r2SCAN predicts that the neutral gallium vacancy (V_Ga) in tetragonal ordered Al0.5Ga0.5N [P-4m2] (32-atom cell) (remark: doubtful: the cell, or its vacuum, may be too small for this result) has a total spin moment ms of the cell of 1 μB and a maximum local spin moment of 0.362 μB.
PBE predicts that sodium on the magnesium site (Na_Mg) in orthorhombic strontium magnesium tetrafluoride [Cmc21] (1 in 4) has a total spin moment ms of the cell of 0.999 μB and a maximum local spin moment of 0.143 μB.
LDA gives vanadium on the tungsten site (next to 3 S and 3 Se) in hexagonal tungsten sulfide selenide [P-6m2] (8.33% V) (remark: doubtful) a total spin moment ms of the cell of 0.167 μB and a maximum local spin moment of 0.092 μB.
PBEsol predicts that silicon on the arsenic site (Si_As) in monoclinic GaAlIn4P4As2 [P2] (1 in 4) (remark: doubtful) has a total spin moment ms of the cell of 0.321 μB and a maximum local spin moment of 0.053 μB.